{"formula": "Sr2Sb2Te", "case": "film, in (101) orientation,, slab thickness of about 12 Å, indexed in the ordered cell, Sb atoms nearest the surface replaced with As", "xc": "DFT (r2SCAN)", "E_vac − E_F [eV]": 2.49}
{"formula": "Mg2RhAl4Ge2", "sg": "C2/m", "case": "neutral Ge vacancy, 36-atom cell, from the pure elements", "xc": "DFT (r2SCAN)", "defect formation enthalpy ΔH_f [eV]": 1.84}
{"formula": "K2LiAlP2", "sg": "No. 72", "case": "Na-for-Li substitution, on 1 of 4 sublattice sites", "xc": "DFT (r2SCAN)", "a-axis length [Å]": 6.257, "b lattice parameter [Å]": 14.69, "unit-cell edge length c [Å]": 6.148, "doped-site bond distance d_avg, averaged over the 4 nearest neighbours [Å]": 2.752, "ΔV_atom/V_atom [%]": 2.427}
{"formula": "La2Ru2GeSi", "sg": "No. 99", "xc": "hybrid DFT (HSE06)", "calculated band gap [eV]": 0.00}
{"formula": "Ca2PtAu(010) surface", "sg": "No. 38", "case": "slab thickness = 3.9 Å", "xc": "hybrid DFT (HSE06)", "E_vac − E_F [eV]": 2.65}
{"formula": "ZrAgZnSn", "sg": "No. 47", "case": "Ge-for-Sn substitution, on 1 of 8 sublattice sites", "xc": "hybrid DFT (HSE06)", "energy of substitution [eV]": -0.07}
{"formula": "IrWO5", "sg": "No. 38", "case": "N-for-O substitution (next to 2 W), 2.86% N substitution", "xc": "hybrid DFT (HSE06)", "density of states within about 0.4 eV of the Fermi energy [states/eV per atom]": 0.184}
{"formula": "Ag4Cu(101) surface", "sg": "No. 123", "case": "slab thickness = 8.4 Å", "xc": "hybrid DFT (HSE06)", "remark": "doubtful: it includes the strain energy of another functional's geometry", "surface energy [J/m^2]": 0.98}
{"formula": "CuHgSI(010) surface", "sg": "No. 33", "case": "slab thickness = 8.3 Å", "xc": "DFT (PBEsol)", "E_vac − E_VBM [eV]": 5.22}
{"formula": "Ba2YO3F", "sg": "P4/nmm", "case": "(100) surface, 6.5 Å film", "xc": "BLYP", "surface energy [J/m^2]": 0.71}
{"formula": "ScZrTiAl", "sg": "No. 129", "xc": "MS1", "density of states within about 0.2 eV of the Fermi energy [states/eV per atom]": 0.865}
{"formula": "Au4Ag2Cd3", "sg": "C2/m", "xc": "DFT (r2SCAN)", "density of states within about 0.4 eV of the Fermi energy [states/eV per atom]": 0.300}